DFT results

YSc2In (Immm); r2SCAN meta-GGA; resistivity times mean free path along worst axis 25.1 ×10⁻¹⁶ Ω m²
La2ZrPt4Ge3 (P-4m2); r2SCAN meta-GGA; resistivity times mean free path along worst axis 32.4 ×10⁻¹⁶ Ω m²
TaVS (P21/c); r2SCAN meta-GGA; resistivity times mean free path along worst axis 19.7 ×10⁻¹⁶ Ω m²
Cr2Mn4Ga3N3 (C2/c); r2SCAN meta-GGA; resistivity times mean free path along worst axis 48.6 ×10⁻¹⁶ Ω m²
YHf2Rh2 (I4/mmm); r2SCAN meta-GGA; resistivity times mean free path along worst axis 17.0 ×10⁻¹⁶ Ω m²
Pd5AuH4 (C2/m); r2SCAN meta-GGA; resistivity times mean free path along worst axis 19.8 ×10⁻¹⁶ Ω m²
Rh2PtSb (P4/mmm); r2SCAN meta-GGA; resistivity times mean free path along worst axis 15.8 ×10⁻¹⁶ Ω m²
YbZn2Sb2 (P-3m1); r2SCAN+rVV10; resistivity times mean free path along worst axis 105 ×10⁻¹⁶ Ω m²
Nb4C2SbS (P-6m2); r2SCAN meta-GGA; resistivity times mean free path along worst axis 16.5 ×10⁻¹⁶ Ω m²
CaEuCu2Sb2 (P-3m1); r2SCAN meta-GGA; resistivity times mean free path along worst axis 393 ×10⁻¹⁶ Ω m²; spin polarisation of current 74 %
Cu6As (R-3m); r2SCAN meta-GGA; resistivity times mean free path along worst axis 11.4 ×10⁻¹⁶ Ω m²
TiFeAs (P-62m); r2SCAN meta-GGA; resistivity times mean free path along worst axis 54.8 ×10⁻¹⁶ Ω m²